With r2SCAN meta-GGA, we obtain for Pb₂InGeS₅ in Cmc2₁ a Ge 4s orbital occupancy per atom of 1.4, a DOS-weighted average of E − EF over occupied Ge 4s states of -9.74 eV, a Ge 4p orbital occupancy per atom of 2.1, a S 3p orbital occupancy per atom of 4.6 and a DOS-weighted average of E − EF over occupied S 3p states of -4.04 eV.
With r2SCAN meta-GGA, we obtain for Cu₅Zn₇Ga in Imm2 a Ga 4p orbital occupancy per atom of 3.0 and a DOS-weighted average of E − EF over occupied Ga 4p states of -3.66 eV.
With r²SCAN+rVV10, we obtain for C₁₂H₁₄N₄O₂ in P2₁/c a N 2p orbital occupancy per atom of 3.4 and a DOS-weighted average of E − E_VBM over occupied N 2p states of -4.70 eV.
With r2SCAN meta-GGA, we obtain for Y5InAl2 in I4/mcm an Y 4d orbital occupancy per atom of 1.9, a DOS-weighted average of E − EF over occupied Y 4d states of -1.38 eV, an In 5s orbital occupancy per atom of 1.2, a DOS-weighted average of E − EF over occupied In 5s states of -5.57 eV, an In 5p orbital occupancy per atom of 2.8 and a DOS-weighted average of E − EF over occupied In 5p states of -1.42 eV.
Calculations on IrSbAs in P2₁/c with r2SCAN meta-GGA yield an Ir 5d orbital occupancy per atom of 8.0, a DOS-weighted average of E − E_VBM over occupied Ir 5d states of -3.09 eV, a Sb 5s orbital occupancy per atom of 1.7, a DOS-weighted average of E − E_VBM over occupied Sb 5s states of -9.29 eV, a Sb 5p orbital occupancy per atom of 3.2 and a DOS-weighted average of E − E_VBM over occupied Sb 5p states of -3.32 eV.
With r2SCAN meta-GGA, we obtain for CsTaV₂O₈ in P2₁/m a Cs 5p orbital occupancy per atom of 6.0, a DOS-weighted average of E − E_VBM over occupied Cs 5p states of -5.66 eV, a Ta 5d orbital occupancy per atom of 2.3, a DOS-weighted average of E − E_VBM over occupied Ta 5d states of -3.59 eV, a V 3d orbital occupancy per atom of 2.9 and a DOS-weighted average of E − E_VBM over occupied V 3d states of -2.93 eV.
Calculations on Sr₂YHfAs₄ in P2/m with r²SCAN+rVV10 yield an Y 4d orbital occupancy per atom of 2.0, a Hf 5d orbital occupancy per atom of 2.7, an As 4s orbital occupancy per atom of 1.6, a DOS-weighted average of E − EF over occupied As 4s states of -9.73 eV, an As 4p orbital occupancy per atom of 4.2 and a DOS-weighted average of E − EF over occupied As 4p states of -1.61 eV.
Calculations on LaY₂Mg₃RhIr₂ in Amm2 with r2SCAN meta-GGA yield a Rh 4d orbital occupancy per atom of 8.8, a DOS-weighted average of E − EF over occupied Rh 4d states of -2.24 eV, an Ir 5d orbital occupancy per atom of 8.3 and a DOS-weighted average of E − EF over occupied Ir 5d states of -2.43 eV.
Calculations on HfTi₃C₂As₂ in P3m1 with r2SCAN meta-GGA yield a Hf 5d orbital occupancy per atom of 3.0, a Ti 3d orbital occupancy per atom of 2.8, a DOS-weighted average of E − EF over occupied Ti 3d states of -2.53 eV, a C 2p orbital occupancy per atom of 3.4, a DOS-weighted average of E − EF over occupied C 2p states of -3.32 eV and an As 4s orbital occupancy per atom of 1.6.
With r2SCAN meta-GGA, we obtain for Ce₃NiSi₃ in Imm2 a Si 3p orbital occupancy per atom of 2.8 and a DOS-weighted average of E − EF over occupied Si 3p states of -2.58 eV.
Calculations on Pb₂AsAt in R3̄m with r²SCAN+rVV10 yield a Pb 6s orbital occupancy per atom of 1.9, a DOS-weighted average of E − EF over occupied Pb 6s states of -8.20 eV, a Pb 6p orbital occupancy per atom of 1.8, an As 4s orbital occupancy per atom of 1.6, a DOS-weighted average of E − EF over occupied As 4s states of -10.68 eV and an As 4p orbital occupancy per atom of 3.7.
With r2SCAN meta-GGA, we obtain for Hf₂TiGa in P4/mmm a Ga 4p orbital occupancy per atom of 2.5 and a DOS-weighted average of E − EF over occupied Ga 4p states of -2.76 eV.
With r2SCAN meta-GGA, we obtain for TiTaAlC in P3̄m1 a Ti 3d orbital occupancy per atom of 2.8, a DOS-weighted average of E − EF over occupied Ti 3d states of -2.26 eV, a Ta 5d orbital occupancy per atom of 3.9, a DOS-weighted average of E − EF over occupied Ta 5d states of -3.50 eV, an Al 3p orbital occupancy per atom of 2.3 and a DOS-weighted average of E − EF over occupied Al 3p states of -3.00 eV.
Calculations on Ag₉Ge₂O₈(NO₃) in P1 with r2SCAN meta-GGA yield an Ag 4d orbital occupancy per atom of 9.8, a DOS-weighted average of E − E_VBM over occupied Ag 4d states of -2.52 eV, a Ge 4s orbital occupancy per atom of 0.5, a DOS-weighted average of E − E_VBM over occupied Ge 4s states of -7.99 eV, a Ge 4p orbital occupancy per atom of 1.0 and a DOS-weighted average of E − E_VBM over occupied Ge 4p states of -5.10 eV.
With r²SCAN+rVV10, we obtain for C₁₂H₃₆Cl₃CrO₆S₆ in R3̄ an O 2p orbital occupancy per atom of 4.8, a DOS-weighted average of E − E_VBM over occupied O 2p states of -4.00 eV, a S 3p orbital occupancy per atom of 2.7, a DOS-weighted average of E − E_VBM over occupied S 3p states of -4.84 eV, a Cl 3p orbital occupancy per atom of 5.8 and a DOS-weighted average of E − E_VBM over occupied Cl 3p states of -0.44 eV.
Calculations on AgCu₂IrCl₈ in P1̄ with r²SCAN+U yield an Ag 4d orbital occupancy per atom of 9.6, a DOS-weighted average of E − EF over occupied Ag 4d states of -3.24 eV, a Cu 3d orbital occupancy per atom of 9.7, a DOS-weighted average of E − EF over occupied Cu 3d states of -2.00 eV, an Ir 5d orbital occupancy per atom of 7.2 and a DOS-weighted average of E − EF over occupied Ir 5d states of -3.00 eV.
Calculations on Co₅Ge₇ in I4mm with r2SCAN meta-GGA yield a Co 3d orbital occupancy per atom of 8.0, a DOS-weighted average of E − EF over occupied Co 3d states of -1.88 eV, a Ge 4s orbital occupancy per atom of 1.4, a DOS-weighted average of E − EF over occupied Ge 4s states of -8.97 eV, a Ge 4p orbital occupancy per atom of 2.7 and a DOS-weighted average of E − EF over occupied Ge 4p states of -4.18 eV.
Calculations on SrLaBi in I4/mmm with r²SCAN+rVV10 yield a La 5d orbital occupancy per atom of 2.4, a DOS-weighted average of E − EF over occupied La 5d states of -1.41 eV, a La 4f orbital occupancy per atom of 0.1, a DOS-weighted average of E − EF over occupied La 4f states of -1.12 eV, a Bi 6s orbital occupancy per atom of 1.7 and a DOS-weighted average of E − EF over occupied Bi 6s states of -10.86 eV.
With r²SCAN+rVV10, we obtain for C₂₀H₁₆Br₂CuN₈O₈ in P1̄ a N 2p orbital occupancy per atom of 3.7, a DOS-weighted average of E − E_VBM over occupied N 2p states of -5.86 eV, a H 1s orbital occupancy per atom of 0.6, a DOS-weighted average of E − E_VBM over occupied H 1s states of -7.52 eV, a Br 4p orbital occupancy per atom of 4.9 and a DOS-weighted average of E − E_VBM over occupied Br 4p states of -2.66 eV.
With r²SCAN+rVV10, we obtain for C₁₄H₈Cl₃N₃O₅Pb in P1̄ a Pb 6s orbital occupancy per atom of 1.9, a DOS-weighted average of E − E_VBM over occupied Pb 6s states of -4.93 eV, a Pb 6p orbital occupancy per atom of 1.0, a DOS-weighted average of E − E_VBM over occupied Pb 6p states of -3.27 eV, a C 2p orbital occupancy per atom of 2.7 and a DOS-weighted average of E − E_VBM over occupied C 2p states of -5.06 eV.
Calculations on Y₄Pd₁₅Bi in P4/mmm with r2SCAN meta-GGA yield an Y 4d orbital occupancy per atom of 2.0, a DOS-weighted average of E − EF over occupied Y 4d states of -2.80 eV, a Pd 4d orbital occupancy per atom of 9.3, a DOS-weighted average of E − EF over occupied Pd 4d states of -2.63 eV, a Bi 6s orbital occupancy per atom of 1.7 and a DOS-weighted average of E − EF over occupied Bi 6s states of -11.32 eV.
With r2SCAN meta-GGA, we obtain for YAu₂Al₃ in P6/mmm an Y 4d orbital occupancy per atom of 2.1, a DOS-weighted average of E − EF over occupied Y 4d states of -2.75 eV, an Au 5d orbital occupancy per atom of 9.6, a DOS-weighted average of E − EF over occupied Au 5d states of -6.17 eV, an Al 3p orbital occupancy per atom of 2.5 and a DOS-weighted average of E − EF over occupied Al 3p states of -4.14 eV.
Calculations on Cs2ReClF5 in I4mm with r2SCAN meta-GGA yield a F 2p orbital occupancy per atom of 5.6 and a DOS-weighted average of E − E_VBM over occupied F 2p states of -4.92 eV.
Calculations on ZrNiAs in P-6m2 with r2SCAN meta-GGA yield an As 4p orbital occupancy per atom of 3.8 and a DOS-weighted average of E − EF over occupied As 4p states of -4.57 eV.